Calculated properties

crystal & space group & theory & result \\
\hline
Ti3Ni2PdGe3 & Amm2 & r2SCAN & density of states within about 0.4 eV of the Fermi level 0.621 states/eV per atom; highest zone-centre vibration of the computed cell 296.4 cm⁻¹; energy of mixing from TiPdGe and TiNiGe in the P-62m structure 4.482 meV/atom \\
intermetallic Sc$_{6}$Cu$_{4}$AlIn & I4/mmm & r2SCAN & volume 18.3 Å³ per atom \\
CsKH2S2 & Pm & r2SCAN & static permittivity 8.4 \\
titanium tantalum niobium carbide Ti$_{3}$Ta$_{2}$NbC$_{6}$ & P$\bar{3}$m1 & PET-OMAD-S (machine-learned potential) & energy of formation -0.86 eV per atom \\